{"compound": "TiNbCo6", "space_group": "P-6m2", "system": "W incorporated on the Nb sublattice (W(Nb)), 1 of 6 replaced", "method": "hybrid DFT (HSE06)", "electronic density of states near the Fermi level (within about 0.4 eV) [states/eV per atom]": 0.520}
{"compound": "ScHfZr2", "space_group": "P4/mmm", "method": "vdW-DF-cx", "electronic density of states near the Fermi level (within about 0.4 eV) [states/eV per atom]": 1.452}